Simulation summary

crystal, space group, case, theory, remark, result
elementary step Ti(N(CH3)2)2Cl2* + Al(C2H5)2* → Ti(N(CH3)2)2Cl* + Al(C2H5)2Cl* over the Al-terminated (110) surface of Al3Ti, -, -, harmonic transition-state theory on rev-vdW-DF2, this method missed its lab check on barriers, "log10 of the forward rate constant in s⁻¹ (200 °C, per site at unit coverages) 5.7; log10 of the forward rate constant in s⁻¹ (300 °C, per site at unit coverages) 6.9; log10 of the forward rate constant in s⁻¹ (400 °C, per site at unit coverages) 7.7; log10 of the backward rate constant in s⁻¹ (300 °C, per site at unit coverages) 6.5"
PdMg3, P63/mmc, r2SCAN structure, LAK + Boltzmann transport with a constant mean free path, the same calculation in r2SCAN missed its lab check, apparent carrier density from the size of the mean Hall coefficient at 295 K 45.6 ×10²² cm⁻³; Hall mobility at 295 K per nm of mean free path 0.143 cm²/(V s)
EI fragmentation Mo(OH)2 + e⁻ → [OH]⁺ + Mo(OH) + 2e⁻ (gas phase), -, -, CCSD(T)//ωB97X-D3(BJ), not checked against measurements, thermochemical threshold energy at 0 K 17.26 eV
pair of neutral Ca and Rh atoms in vacuum, -, "lowest electronic state found, head-on collision, by centre-of-mass energy", scalar-relativistic MP2, not checked against measurements, distance of closest approach (at 30 eV) 1.250 Å; distance of closest approach (at 100 eV) 1.015 Å; distance of closest approach (at 300 eV) 0.803 Å; distance of closest approach (at 1000 eV) 0.582 Å; distance of closest approach (at 3000 eV) 0.398 Å
gas-phase dissociation TeMeCl⁻ → TeMe⁻ + Cl, -, -, ωB97M-V//ωB97X-D3(BJ), not checked against measurements, dissociation energy at 0 K 2.47 eV
sublimation 1/2 Sb2Cl10(s) → Cl5Sb(g) (SMILES [Cl][Sb-]1([Cl])([Cl])([Cl])[Cl+][Sb-]([Cl])([Cl])([Cl])([Cl])[Cl+]1), -, "molecular crystal, space group P21/c, 4 formula units per primitive cell", PBE0-D4//rev-vdW-DF2, the same calculation in rev-vdW-DF2 missed its lab check on differences between like compounds, static sublimation energy (no vibrations) 71.9 kJ/mol; sublimation enthalpy at 298 K 67.0 kJ/mol
bare α-Al2O3 (0001) substrate, -, "surface Al atom (bonded to 3 O and H; 0.3 Å above the adsorbate-free surface's top heavy atom; one of 2 alike) beside reacted SiH4 (split into SiH3 (on Al and O) and H (on Al)), coverage 0.73 per nm²", PBEsol ΔSCF on r2SCAN+rVV10 geometries, "its lab check passed, but had no case like this; its calibration, in a metal, may not carry over; other products may be lower", "core-level Al 2p3/2 binding energy (from the vacuum level of the adsorbate-free surface, calibrated to one measured line) 78.52 eV"
interstitial H in amorphous In-Ga-Zn-O with an In:Ga:Zn atomic ratio of 10:1:1, -, 177-atom sample no. 4, HSE06 (relaxed in HSE06), "a learned potential made the glass; the activation energy is too high, to judge by measurements", long-range migration barrier from the deepest site (charge +1) 1.49 eV